With DFT-r2SCAN, we obtain for Mg6TiO8 (space group Fm-3m) a lowest optical phonon frequency at Γ (imaginary shown as negative) of 195.8 1/cm, an average high-frequency dielectric constant of 3.306, an orientationally averaged refractive index in the long-wavelength limit of 1.818 and a birefringence (ne − no) of 0.000. With DFT-HSE06, we obtain for AsGa₂InSb₂ (space group P3m1, trigonal) a D(E) averaged from about 0.2 eV below to about 0.2 eV above EF of 0.040 states/eV per atom.